Computed values

formula	space group	case	theory	remark	result
Si4O5N2 glass	-	reaction Si-O + HF → Si-F + H-O of one molecule with one Si-O bond, scission of one 1.64 Å bond chosen for its low-lying transition state, with 3 O and 1 N around the attacked silicon and 2 Si subtending 125° at the leaving oxygen	r2SCAN+rVV10	a learned potential made the glass; the attacked bond doesn't fully break	zero-point energy correction to the transition-state energy relative to the free gas and the empty glass -0.02 eV; zero-point energy correction to the reaction energy (relative to the free gas and the empty glass) 0.11 eV
tetragonal PbTiO3(001) thin film (space group P4mm) with platinum (001) top and bottom electrodes shorted together	-	17 cation planes thick, ending in TiO2, fcc Pt strained to fit the film, abrupt single-domain model, with Sn in place of all the outermost cations at its top interface, polarized toward the top interface	r2SCAN+rVV10	not checked against measurements; carriers spilled into the film in r2SCAN+rVV10, so barriers and fields reflect a pinned band edge, not the interface	electron barrier shift ΔΦ_e at the upper interface (nonstoichiometric minus stoichiometric) 2.17 eV
MoN	Pnma	Si migration by the interstitial mechanism, axes b < c < a	r²SCAN	-	Bader charge on Si in the most stable configuration 2.19 e; Si magnetic moment in the lowest-energy configuration 0.0 μB; relaxation volume in the lowest-energy state 14.1 Å³; shortest Si-N distance in the lowest-energy state 1.78 Å
gas-phase reaction WOBr4 → WBr4 + O	-	-	a collision-limit estimate on CCSD(T)//PBE0-D3(BJ) with Lindemann falloff	not checked against measurements	log10 of the upper limit to the rate constant in s⁻¹ at 300 °C in 100 Pa of N2 -34.9
SiCl2N(CH3)2* → SiClN(CH3)2* + Cl* step on the Si-terminated PtSi(011) slab (axes b < a < c)	-	-	RPBE//rev-vdW-DF2	not checked against measurements	energy change of the surface reaction, each species adsorbed on its own -0.43 eV
Si-site Cl at the coincidence heterointerface of CoSi2(111) (Si termination) with TaN(0001) (WC prototype, N termination)	-	optimal segregation site, A = 0.86 nm² per solute, coincidence lattice of 7:12 surface meshes, azimuthal rotation 10.9°, TaN strained by -2.2% and -2.2%	r²SCAN	an idealized interface, with no sites tried inside the TaN; a lower structure may exist; the clean interface may be only metastable	shortest Cl-Co distance from the solute 2.20 Å; shortest Cl-Si distance from the solute 2.69 Å; shortest Cl-N distance from the solute 2.98 Å; atoms-in-molecules (AIM) charge of the Cl solute atom -0.59 e; V_Vor(Cl solute) 14.5 Å³
adlayer of Me-amd on Ni/Si-terminated NiSi(111)	-	1.54 nm² cell, Me-amd: N,N'-dimethylacetamidinate	rev-vdW-DF2	not checked against measurements; a forced packing, past saturation	coverage-dependent average formation energy per adsorbate, θ = 4.5 nm⁻², relative to CH4, NH3 and H2 in the gas phase 3.89 eV
gas-phase reaction Cu(P(CH3)3)Cp → CuCp + P(CH3)3	-	-	a collision-limit estimate on ωB97M(2)//PBE0-D3(BJ) with Lindemann falloff	not checked against measurements	log10 of the upper limit to the rate constant in s⁻¹ at 300 °C in 100 Pa of N2 -3.5
second transition state in the aqueous cleavage of the Si-O bond of Si(OH)3-OAs(OH)2 (a cluster model of arsenic-doped oxide) by HF with H3O⁺	-	3 further explicit waters, etchant at 1 mol/L, its parts already together, associative path; at this point: 2 H transfers	ωB97M-V/SMD//B3LYP-D4	-	Wiberg bond order (WBO) of the silicon–oxygen bond to the leaving group 0.65; IAO-derived charge of the silicon center 1.89 e; leaving-oxygen IAO charge -0.94 e
reaction Ru(CH2CHCHCH2)(PhEt)* + O* → Ru(CH2CHCHCH)(PhEt)* + OH* on Ru(0001)	-	PhEt: ethylbenzene	harmonic transition-state theory on optB88-vdW//rev-vdW-DF2	the same calculation in rev-vdW-DF2 missed its lab check on barriers	log10 of the site-normalized forward rate constant in s⁻¹ at unit coverages, 200 °C -3.1; log10 of the site-normalized forward rate constant in s⁻¹ at unit coverages, 300 °C -0.4; log10 of the site-normalized forward rate constant in s⁻¹ at unit coverages, 400 °C 1.6; log10 of the site-normalized backward rate constant in s⁻¹ at unit coverages, 300 °C -2.3
H2O adsorbed on bare β-Ga2O3(010)	-	coverage 0.73 per nm², intact	RPBE-D3//r2SCAN+rVV10	the surface is metastable, as it has a lower form	adsorption energy, defined as E(adsorbate/surface) − E(surface) − E(free adsorbate) -1.33 eV
SF6 adsorbed on amorphous SiO2 with 4.1 OH per nm²	-	coverage 0.69 per nm², intact	HSE06-D3//r2SCAN+rVV10	the same calculation in r2SCAN+rVV10 missed its lab check; one small patch, and a learned potential made the glass; the surface is metastable, as it has a lower form	adsorption energy, defined as E(adsorbate/surface) − E(surface) − E(free adsorbate) -0.38 eV
polar orthorhombic (Pca21) Hf0.5Zr0.5O2 with La on 3.12% of the cation sites, Sc on 3.12% of the cation sites and compensating vacancies on 1.56% of the O sites	-	stress-free, one quasi-random Hf15Zr15LaScO63 cell, single domain, axis 1 the long one and 3 along the polarization as counted from fluorite	GGA-PBEsol	not checked against measurements	C44 82 GPa; C55 80 GPa; C66 113 GPa
an adatom of H on free-standing monolayer 1T-SnSe2	-	-	dielectric-dependent range-separated hybrid r2SCAN	a shallow level, mostly set by the cell's size; depends on the cell's size; such values missed their lab check	(0/+) defect level above the top of the valence band 1.61 eV; (0/+) defect level below the bottom of the conduction band 0.75 eV; position of the +1/0 defect transition level relative to E_vac -5.43 eV
SiH3(a) → SiH2(a) + H(a) on the Si-terminated (111) face of CoSi2	-	-	rev-vdW-DF2	not checked against measurements	energy change of the surface reaction, each species adsorbed on its own -0.26 eV
amorphous In-Ga oxide (In:Ga = 2:1)	-	O atom (neighbours In at 2.13 Å (which has 6 O), In at 2.16 Å (6 O), In at 2.17 Å (6 O), In at 2.35 Å (6 O); 2.87 Å from the defect) at interstitial H (charge -1; as H on metal; nearest metals In at 1.8 Å, In at 2.2 Å, In at 2.5 Å, In at 3.0 Å and In at 3.2 Å)	LAK on r2SCAN geometries	such values missed their lab check; a learned potential made the glass; usually not the lowest form at this charge; includes a lasting rearrangement of the glass	¹⁷O NMR quadrupolar coupling parameter C_Q 2.19 MHz; asymmetry parameter of the nuclear quadrupole interaction 0.86
wurtzite GaN	-	hydrogen interstitial defect (H_i), charge 0, spin 1/2, about C3v symmetry, nucleus: Ga with 4 N at 1.95 Å, 3.97 Å from the atom with the most spin, mean of 3 alike	HSE	this charge is never the stable one; rough, as it's sensitive to the k-mesh; the isotropic part lacks core polarization	Fermi contact term for ⁶⁹Ga 6.01 MHz; axial hyperfine coupling constant b of ⁶⁹Ga (with A∥ = a + 2b) 1.04 MHz
bare W(110) slab	-	reaction C6H13S* + H2O → HexSH + OH* at a full inhibitor layer of hexanethiol (bound by HexSH → C6H13S* + ½ H2; 6.1 per nm²), in-plane cell area 1.48 nm², pressure of the gas 10 Pa	transition-state theory on optB88-vdW//r2SCAN+rVV10	r2SCAN+rVV10 missed its lab check on layers' densities and losses; the reference surface relaxed to a lower form; with estimated vibrations	activation energy from the local Arrhenius slope for gaseous product desorption at 250 °C 1.85 eV; common logarithm of k_des in s⁻¹ for the volatile product at 250 °C 2.8
a-InGaZnO (In:Ga:Zn = 2:3:1)	-	Ga atom (with a share of the trapped electrons; neighbours O at 1.87, 1.88 and 1.99 Å; nearest metal Ga at 2.65 Å; 2.61 Å from the defect) at an O vacancy holding one H (charge -1; as H on metal; the missing O was bonded to 1 In and 2 Ga; nearest metals Ga at 2.0 Å, In at 2.1 Å, Ga at 2.2 Å, Ga at 2.6 Å and Ga at 3.4 Å)	LAK ΔSCF on r2SCAN geometries	not checked against measurements; a learned potential made the glass; it may ionize in a larger cell; metals trap two of the electrons, and in HSE06 such forms are almost never as stable as charge +1; without the cell's charged background, about 0.2 eV higher per unit of positive charge	core-electron binding energy shift ΔCEBE of Ga 2p from the Ga mean in the defect-free film -0.97 eV
CH2Cl⁺ + CH3 dissociation channel of isolated C2H5Cl⁺	-	parent molecule: chloroethane	ωB97M-V//ωB97X-D3(BJ)	not checked against measurements	ΔE of dissociation at 0 K 1.64 eV
YRh3C	Pm-3m	r2SCAN structure	LAK + Boltzmann transport with a constant relaxation time	the same calculation in r2SCAN missed its lab check on Hall coefficients for a constant mean free path; the mean Hall coefficient's sign depends on the scattering that is assumed	weak-field ordinary Hall coefficient at 295 K 36.0 ×10⁻¹⁰ m³/C
hydroxylated (-111) surface of monoclinic HfO2 with 2.3 terminal and 2.3 bridging OH groups per nm²	-	C atom (in C3H7Cl2Si; bonded to 2 H and 2 C) of the adsorbed product of the step O-H* + Si(nPr)Cl3 → O-Si(nPr)Cl2* + HCl, coverage 0.76 × 10¹⁴ cm⁻²	HSE06 ΔSCF on r2SCAN+rVV10 geometries	not checked against measurements; the product may have lower forms	core-level C 1s binding-energy shift (relative to C bonded to 2 H and 2 C in gaseous Si(nPr)Cl3) -1.70 eV
S on the Ni site at the Σ11 (113)[1-10] symmetric tilt grain boundary in fluorite NiSi2	-	one solute per 0.72 nm² of GB, occupying the most loosely packed Ni site	r²SCAN	not checked against measurements	solute segregation energy, referenced to a substitutional site in bulk NiSi2 (negative values favour segregation) -1.54 eV
SiH4 adsorbed on amorphous Si3N4 (F: 4.3 nm⁻², NH: 4.3 nm⁻²)	-	molecular adsorption, coverage 0.86 nm⁻²	r2SCAN+rVV10	one small patch, and a learned potential made the glass; the surface is metastable, as it has a lower form	net atoms-in-molecules (Bader) charge on the adsorbate 0.02 e; adsorption-induced change in vacuum level, ΔE_vac -0.06 eV